First-principles data

Compound & Space group & Method & Result \\
\hline
W2Rh3Ir3 & Pm & r²SCAN & resistivity times mean free path along worst axis 12.9 ×10⁻¹⁶ Ω m² \\
orthorhombic AgCsF5Ni & Imma & r2SCAN+U & volume 16.7 Å³/atom \\